| formula | space group | system | theory | vacuum work function [eV] |
|---|---|---|---|---|
| ScV₄Pt₅ | P4/m, No. 83 | (111) slab | DFT-PBEsol | 4.21 |